{"formula": "lead zirconium titanium oxide Pb2ZrTiO6", "sg": "R3m, #160", "xc": "r²SCAN", "6s-projected electron count per Pb site in the occupied bands": 1.8, "VBM-referenced center of mass of the occupied Pb 6s partial DOS [eV]": -5.52, "6p-projected electron count per Pb site in the occupied bands": 0.9, "VBM-referenced center of mass of the occupied Pb 6p partial DOS [eV]": -3.08, "4d-projected electron count per Zr site in the occupied bands": 1.8, "VBM-referenced center of mass of the occupied Zr 4d partial DOS [eV]": -3.42}
{"formula": "MnCoIr2 intermetallic", "sg": "I-4m2, #119", "xc": "r²SCAN", "3d-projected electron count per Mn site in the occupied bands": 5.6, "mean energy of the filled manganese 3d states measured from the Fermi level [eV]": -3.00, "3d-projected electron count per Co site in the occupied bands": 7.7, "mean energy of the filled cobalt 3d states measured from the Fermi level [eV]": -2.66, "5d-projected electron count per Ir site in the occupied bands": 8.0, "mean energy of the filled iridium 5d states measured from the Fermi level [eV]": -3.64}
{"formula": "Hf8In intermetallic", "sg": "I4/mmm, #139", "xc": "r²SCAN", "5d-projected electron count per Hf site in the occupied bands": 3.0, "mean energy of the filled hafnium 5d states measured from the Fermi level [eV]": -1.57, "5s-projected electron count per In site in the occupied bands": 1.1, "mean energy of the filled indium 5s states measured from the Fermi level [eV]": -6.32, "5p-projected electron count per In site in the occupied bands": 2.6, "mean energy of the filled indium 5p states measured from the Fermi level [eV]": -2.48}
{"formula": "FePdAs", "sg": "P21/m", "xc": "r²SCAN", "4p-projected electron count per As site in the occupied bands": 3.7, "mean energy of the filled arsenic 4p states measured from the Fermi level [eV]": -4.58}
{"formula": "rubidium gold arsenide Rb2AuAs", "sg": "Cmcm, #63", "xc": "r²SCAN+rVV10", "4p-projected electron count per As site in the occupied bands": 4.4, "VBM-referenced center of mass of the occupied As 4p partial DOS [eV]": -1.64}
{"formula": "Hf2Rh5Al intermetallic", "sg": "Pbam, #55", "xc": "r²SCAN", "5d-projected electron count per Hf site in the occupied bands": 2.8, "mean energy of the filled hafnium 5d states measured from the Fermi level [eV]": -3.11, "4d-projected electron count per Rh site in the occupied bands": 8.3, "mean energy of the filled rhodium 4d states measured from the Fermi level [eV]": -2.64, "3p-projected electron count per Al site in the occupied bands": 2.2, "mean energy of the filled aluminum 3p states measured from the Fermi level [eV]": -3.33}
{"formula": "manganese indium vanadium chloride MnIn2VCl6", "sg": "P-1, #2", "xc": "r²SCAN+U", "3d-projected electron count per Mn site in the occupied bands": 5.2, "VBM-referenced center of mass of the occupied Mn 3d partial DOS [eV]": -4.21, "5s-projected electron count per In site in the occupied bands": 2.0, "VBM-referenced center of mass of the occupied In 5s partial DOS [eV]": -2.59, "5p-projected electron count per In site in the occupied bands": 0.7, "3d-projected electron count per V site in the occupied bands": 3.6}
{"formula": "HfTa3Mn8", "sg": "P3m1", "xc": "r²SCAN", "5d-projected electron count per Hf site in the occupied bands": 3.3, "mean energy of the filled hafnium 5d states measured from the Fermi level [eV]": -2.22, "5d-projected electron count per Ta site in the occupied bands": 4.1, "mean energy of the filled tantalum 5d states measured from the Fermi level [eV]": -2.15, "3d-projected electron count per Mn site in the occupied bands": 5.7, "mean energy of the filled manganese 3d states measured from the Fermi level [eV]": -2.70}
{"formula": "Cu(C3H4O3N)2·2H2O", "sg": "P-1, #2", "xc": "r²SCAN+rVV10", "2p-projected electron count per N site in the occupied bands": 3.2, "VBM-referenced center of mass of the occupied N 2p partial DOS [eV]": -5.70, "1s-projected electron count per H site in the occupied bands": 0.5, "VBM-referenced center of mass of the occupied H 1s partial DOS [eV]": -6.08, "3d-projected electron count per Cu site in the occupied bands": 9.3, "VBM-referenced center of mass of the occupied Cu 3d partial DOS [eV]": -2.07}
{"formula": "Mg12InSn3", "sg": "P4/mmm", "xc": "r²SCAN", "5p-projected electron count per Sn site in the occupied bands": 4.2, "mean energy of the filled tin 5p states measured from the Fermi level [eV]": -2.73}
{"formula": "Mo3O4(PO4)3", "sg": "P-1, #2", "xc": "r²SCAN+U", "4d-projected electron count per Mo site in the occupied bands": 3.4, "VBM-referenced center of mass of the occupied Mo 4d partial DOS [eV]": -5.50, "3p-projected electron count per P site in the occupied bands": 1.0, "VBM-referenced center of mass of the occupied P 3p partial DOS [eV]": -6.65, "2p-projected electron count per O site in the occupied bands": 4.8, "VBM-referenced center of mass of the occupied O 2p partial DOS [eV]": -4.26}
{"formula": "C9H19NO7", "sg": "P1, #1", "xc": "r²SCAN+rVV10", "2p-projected electron count per C site in the occupied bands": 2.6, "VBM-referenced center of mass of the occupied C 2p partial DOS [eV]": -5.07, "1s-projected electron count per H site in the occupied bands": 0.6, "VBM-referenced center of mass of the occupied H 1s partial DOS [eV]": -5.27, "2p-projected electron count per O site in the occupied bands": 4.7, "VBM-referenced center of mass of the occupied O 2p partial DOS [eV]": -3.12}
{"formula": "YPd3In2 intermetallic", "sg": "Pnma, #62", "xc": "r²SCAN", "4d-projected electron count per Y site in the occupied bands": 1.9, "mean energy of the filled yttrium 4d states measured from the Fermi level [eV]": -2.70, "4d-projected electron count per Pd site in the occupied bands": 9.3, "mean energy of the filled palladium 4d states measured from the Fermi level [eV]": -3.21, "5s-projected electron count per In site in the occupied bands": 1.1, "mean energy of the filled indium 5s states measured from the Fermi level [eV]": -6.29}
{"formula": "nickel indium oxide Ni2InO4", "sg": "Fd-3m, #227", "xc": "r²SCAN+U", "3d-projected electron count per Ni site in the occupied bands": 8.1, "mean energy of the filled nickel 3d states measured from the Fermi level [eV]": -3.05, "5s-projected electron count per In site in the occupied bands": 0.6, "mean energy of the filled indium 5s states measured from the Fermi level [eV]": -5.52, "5p-projected electron count per In site in the occupied bands": 0.7, "mean energy of the filled indium 5p states measured from the Fermi level [eV]": -4.08}
{"formula": "ScMgZrTi intermetallic", "sg": "P4mm, #99", "xc": "r²SCAN", "3d-projected electron count per Sc site in the occupied bands": 2.0, "mean energy of the filled scandium 3d states measured from the Fermi level [eV]": -0.99, "4d-projected electron count per Zr site in the occupied bands": 3.4, "mean energy of the filled zirconium 4d states measured from the Fermi level [eV]": -1.39, "3d-projected electron count per Ti site in the occupied bands": 2.8, "mean energy of the filled titanium 3d states measured from the Fermi level [eV]": -1.14}
{"formula": "CaY2Mg", "sg": "P4/mmm", "xc": "r²SCAN", "4d-projected electron count per Y site in the occupied bands": 2.3, "mean energy of the filled yttrium 4d states measured from the Fermi level [eV]": -0.84}
{"formula": "Zr2Ni2Ga intermetallic", "sg": "P4/mbm, #127", "xc": "r²SCAN", "4p-projected electron count per Ga site in the occupied bands": 2.5, "mean energy of the filled gallium 4p states measured from the Fermi level [eV]": -2.72}
{"formula": "sodium ruthenium hydride Na4RuH6", "sg": "R-3c, #167", "xc": "r²SCAN", "4d-projected electron count per Ru site in the occupied bands": 7.8, "VBM-referenced center of mass of the occupied Ru 4d partial DOS [eV]": -0.89, "1s-projected electron count per H site in the occupied bands": 1.3, "VBM-referenced center of mass of the occupied H 1s partial DOS [eV]": -3.05}
{"formula": "lead mercury manganese chloride PbHgMnCl6", "sg": "P-31c, #163", "xc": "r²SCAN+U+rVV10", "6s-projected electron count per Pb site in the occupied bands": 2.0, "VBM-referenced center of mass of the occupied Pb 6s partial DOS [eV]": -6.26, "6p-projected electron count per Pb site in the occupied bands": 1.2, "5d-projected electron count per Hg site in the occupied bands": 10, "VBM-referenced center of mass of the occupied Hg 5d partial DOS [eV]": -5.63, "3d-projected electron count per Mn site in the occupied bands": 5.2}
{"formula": "copper manganese rhodium selenide CuMnRhSe4", "sg": "Imma, #74", "xc": "r²SCAN", "4p-projected electron count per Se site in the occupied bands": 4.5, "mean energy of the filled selenium 4p states measured from the Fermi level [eV]": -3.57}
{"formula": "NdRe2 intermetallic", "sg": "P6_3/mmc, #194", "xc": "r²SCAN", "5d-projected electron count per Nd site in the occupied bands": 2.4, "mean energy of the filled neodymium 5d states measured from the Fermi level [eV]": -2.41, "5d-projected electron count per Re site in the occupied bands": 5.9, "mean energy of the filled rhenium 5d states measured from the Fermi level [eV]": -2.59}
{"formula": "Ni(BrO4)2·6H2O", "sg": "P-3, #147", "xc": "r²SCAN+rVV10", "2p-projected electron count per O site in the occupied bands": 4.9, "VBM-referenced center of mass of the occupied O 2p partial DOS [eV]": -3.83}
{"formula": "indium bismuth telluride In4BiTe2", "sg": "C2/m, #12", "xc": "r²SCAN+rVV10", "5s-projected electron count per In site in the occupied bands": 1.4, "mean energy of the filled indium 5s states measured from the Fermi level [eV]": -4.88, "5p-projected electron count per In site in the occupied bands": 1.6, "6s-projected electron count per Bi site in the occupied bands": 1.7, "mean energy of the filled bismuth 6s states measured from the Fermi level [eV]": -10.96, "6p-projected electron count per Bi site in the occupied bands": 3.3}
{"formula": "La3Zn2Ga3 intermetallic", "sg": "Cmcm, #63", "xc": "r²SCAN", "5d-projected electron count per La site in the occupied bands": 2.2, "mean energy of the filled lanthanum 5d states measured from the Fermi level [eV]": -2.04, "4f-projected electron count per La site in the occupied bands": 0.2, "mean energy of the filled lanthanum 4f states measured from the Fermi level [eV]": -1.26, "3d-projected electron count per Zn site in the occupied bands": 9.9, "mean energy of the filled zinc 3d states measured from the Fermi level [eV]": -7.39}
{"formula": "RbMgAsS3", "sg": "P2_1/m, #11", "xc": "r²SCAN+rVV10", "4p-projected electron count per Rb site in the occupied bands": 6.0, "VBM-referenced center of mass of the occupied Rb 4p partial DOS [eV]": -10.30, "4s-projected electron count per As site in the occupied bands": 1.9, "VBM-referenced center of mass of the occupied As 4s partial DOS [eV]": -9.59, "4p-projected electron count per As site in the occupied bands": 2.6, "3p-projected electron count per S site in the occupied bands": 4.9}
{"formula": "Ti8VBi2 intermetallic", "sg": "C2/m, #12", "xc": "r²SCAN", "6p-projected electron count per Bi site in the occupied bands": 3.8, "mean energy of the filled bismuth 6p states measured from the Fermi level [eV]": -3.89}
{"formula": "C2H6O6S2Zn", "sg": "Cc", "xc": "r²SCAN+rVV10", "2p-projected electron count per O site in the occupied bands": 4.8, "VBM-referenced center of mass of the occupied O 2p partial DOS [eV]": -4.07, "3p-projected electron count per S site in the occupied bands": 2.4, "VBM-referenced center of mass of the occupied S 3p partial DOS [eV]": -4.92}
{"formula": "Rh5Ga4Al intermetallic", "sg": "P4/mmm, #123", "xc": "r²SCAN", "4d-projected electron count per Rh site in the occupied bands": 8.4, "mean energy of the filled rhodium 4d states measured from the Fermi level [eV]": -3.36, "4s-projected electron count per Ga site in the occupied bands": 1.0, "mean energy of the filled gallium 4s states measured from the Fermi level [eV]": -8.37, "4p-projected electron count per Ga site in the occupied bands": 2.0, "mean energy of the filled gallium 4p states measured from the Fermi level [eV]": -5.01}
{"formula": "Ra2SrUO6", "sg": "P21/c", "xc": "r²SCAN", "6d-projected electron count per U site in the occupied bands": 1.8, "VBM-referenced center of mass of the occupied U 6d partial DOS [eV]": -2.64, "5f-projected electron count per U site in the occupied bands": 2.5, "VBM-referenced center of mass of the occupied U 5f partial DOS [eV]": -1.50, "2p-projected electron count per O site in the occupied bands": 4.9, "VBM-referenced center of mass of the occupied O 2p partial DOS [eV]": -1.51}
{"formula": "palladium tin selenide Pd4SnSe8", "sg": "F-43m, #216", "xc": "r²SCAN", "4d-projected electron count per Pd site in the occupied bands": 8.8, "mean energy of the filled palladium 4d states measured from the Fermi level [eV]": -3.79, "5s-projected electron count per Sn site in the occupied bands": 1.5, "mean energy of the filled tin 5s states measured from the Fermi level [eV]": -7.57, "5p-projected electron count per Sn site in the occupied bands": 2.0, "4p-projected electron count per Se site in the occupied bands": 4.3}
{"formula": "C9H5ClN2O2", "sg": "P-1", "xc": "r²SCAN+rVV10", "2p-projected electron count per C site in the occupied bands": 2.5, "VBM-referenced center of mass of the occupied C 2p partial DOS [eV]": -5.91, "1s-projected electron count per H site in the occupied bands": 0.6, "VBM-referenced center of mass of the occupied H 1s partial DOS [eV]": -6.36, "2p-projected electron count per O site in the occupied bands": 4.1, "VBM-referenced center of mass of the occupied O 2p partial DOS [eV]": -5.65}
{"formula": "thortveitite-type Tm2Si2O7", "xc": "r²SCAN", "5d-projected electron count per Tm site in the occupied bands": 1.1, "VBM-referenced center of mass of the occupied Tm 5d partial DOS [eV]": -2.78, "3p-projected electron count per Si site in the occupied bands": 0.9, "VBM-referenced center of mass of the occupied Si 3p partial DOS [eV]": -3.94, "2p-projected electron count per O site in the occupied bands": 5.1, "VBM-referenced center of mass of the occupied O 2p partial DOS [eV]": -2.23}